Computed values

crystal	case	functional	remark	lowest segregation energy E_seg,min with respect to the most stable solute site in bulk Ru (negative if bound) [eV]
C impurity in the Σ = 7 (0001) twist grain boundary of hcp ruthenium	0.75 solute atoms/nm²	r²SCAN	this method missed its lab check	-1.36